Computed values

Calculations on a gain peak (mostly the antisymmetric deformation of CH3 bonded to Si) in the infrared difference spectrum (after less before, reacting groups only, field normal to the surface, 20 cm-1 line width) of the step N-H* + SiMe3(NMe2) → N-SiMe3* + HNMe2 on Si(100)-(2×1), with one NH2 and one H on each dimer, and every NH2 on the same side of the row (1.2 nm² cell) with r²SCAN+rVV10 (remark: not checked against measurements; the product may have lower forms) yield an IR intensity gained per cell (single-line equivalent at equal height) of 7.2 km/mol.
Calculations on a gain peak (mostly the O-H stretch of weakly hydrogen-bonded OH bonded to Si; the 3rd highest in wavenumber of 3 such) in the infrared difference spectrum (after less before, reacting groups only, field normal to the surface, 20 cm-1 line width) of the step O-H* + HfCp2Cl2 → O-Hf(C5H5)2Cl* + HCl on (101) surface of α-cristobalite SiO$_2$ with 4.9 Q³ silanols/nm² (1.6 nm² per periodic cell) with r²SCAN+rVV10 (remark: not checked against measurements; the product may have lower forms) yield an IR intensity gained per cell (single-line equivalent at equal height) of 100 km/mol.